Computed values

| Compound | Symmetry | Functional | Remark | Net moment [μB per atom] |
|---|---|---|---|---|
| orthorhombic Nb₄Rh₁₇Te₄ | Amm2 | r2SCAN meta-GGA | - | 0.0 |
| monoclinic ScRe₃N₆ | Cm | r2SCAN meta-GGA | - | 0.0 |
| tetragonal Ba₃Ge₄Se | I4/mcm | r2SCAN+rVV10 | - | 0.0 |
| trigonal CoNi₂ | P3̄m1 | r2SCAN meta-GGA | - | 1.1 |
| CsZr2W7Si18N36 | P-6m2 | r2SCAN meta-GGA | - | 0.0 |
| AgNO3 | P4332 | r2SCAN+rVV10 | - | 0.0 |
| triclinic CaCd₁₅Ge₁₅SiAs₃₂ | P1 | HSEsol | - | 0.0 |
| trigonal Ag₂MnTeO₆ | P3̄1c | HSE06+D3 | the magnetic order is undecided | 0.0 |
| orthorhombic Sr₅MoO₈ | Pnnm | r2SCAN meta-GGA | - | 0.0 |
| triclinic Ca₈In₂O₁₁ | P1̄ | r2SCAN meta-GGA | - | 0.0 |
| BaZnSiO4 | P63 | r2SCAN meta-GGA | - | 0.0 |
| trigonal WAl₁₂ | P3 | r2SCAN meta-GGA | - | 0.0 |
| CsRb3MgI6 | R-3c | r2SCAN+rVV10 | - | 0.0 |
| tetragonal Sr₂₃SnSi₈O₄₀ | P4 | r2SCAN meta-GGA | - | 0.0 |
| orthorhombic CuCrO₄ | Imma | r2SCAN+U+rVV10 | - | 0.0 |
| rhombohedral Ba₂CeN₂ | R3̄m | r2SCAN+U | - | 0.0 |
| tetragonal Nb₃Cd | P4/nmm | r2SCAN meta-GGA | - | 0.0 |
| triclinic K₁₀H(CH₃)(CN₂)₄ | P1̄ | r2SCAN+rVV10 | - | 0.0 |
| Ni3CuH | Pm-3m | r2SCAN meta-GGA | - | 0.2 |
| CsNaZnGeP4 | I-4 | r2SCAN+rVV10 | - | 0.0 |
| rhombohedral Ti₇Nb₂N₉ | R3̄m | r2SCAN meta-GGA | - | 0.0 |
| Ba2La2GeSe3 | Pmma | r2SCAN+rVV10 | - | 0.0 |
| monoclinic Bi₂ZnSnO₈ | C2/c | r2SCAN meta-GGA | - | 0.0 |
| orthorhombic V₃Pd₂₂In₇ | Fmmm | r2SCAN meta-GGA | - | 0.0 |
| PbCu3O4 | Pm-3n | r2SCAN+U | - | 0.0 |
| hexagonal Pa₃C₂As | P6₃/mmc | r2SCAN meta-GGA | - | 0.0 |
| tetragonal Fe₁₅Pd₄₄C | P4/m | r2SCAN meta-GGA | - | 1.1 |
| trigonal Si₅C₅H₂ | P3m1 | r2SCAN+rVV10 | - | 0.0 |
| Pt2Ga2Al | P-3m1 | r2SCAN meta-GGA | - | 0.0 |
| monoclinic Cs₂PdSe₂ | P2₁/m | r2SCAN+rVV10 | - | 0.0 |
| cubic Na₃CaOF₃ | Pm3̄m | r2SCAN meta-GGA | - | 0.0 |
| orthorhombic LiMgAlP₂ | Pna2₁ | r2SCAN meta-GGA | - | 0.0 |